Simulation summary

* free-standing (001) slab of polar orthorhombic (Pca21) ZrO2 with 6 cation layers, polar axis along c, N substituted for O on the positive face and F for O on the negative face, 1 of each per 27 Å² cell: LDA on r2SCAN+rVV10 geometries (remark: not checked against measurements) surface energy (mean of both faces, relative to the crystal and free HF and NH3 and H2O at 0 K) 2.25 J/m², energy relative to the bulk monoclinic (P21/c) phase and free HF and NH3 and H2O at 0 K 664.2 meV per cation, energy of the crystal that it was cut from relative to the bulk monoclinic (P21/c) phase 40.1 meV per cation, vacuum level at the polarization's positive face minus that at its negative face 0.41 eV
* vacuum-separated Hf0.5Zr0.5O2 (-111) slab containing 5 cation layers and constructed from the monoclinic structure (space group P21/c), Hf/Zr alternating plane by plane, after adsorption of 1 H2O per side per 44 Å² cell: LDA on r2SCAN+rVV10 geometries (remark: the same calculation in r2SCAN+rVV10 missed its lab check) surface energy (mean of both faces, relative to the crystal and free H2O at 0 K) 0.68 J/m², energy change from the bare film (per H2O taken up, negative if favorable) -1.818 eV
* a free-standing (010) film of 8 cation layers cut from non-polar orthorhombic (Pbcn) HfO2, indexed on a 4.9 × 5.7 × 5.2 Å cell, bare: r2SCAN+rVV10 (remark: not checked against measurements) surface energy (mean of both faces) 1.74 J/m², energy relative to the bulk monoclinic (P21/c) phase 467.2 meV per cation, energy of the crystal that it was cut from relative to the bulk monoclinic (P21/c) phase 120.4 meV per cation, magnitude of the difference between its faces' vacuum levels 0.00 eV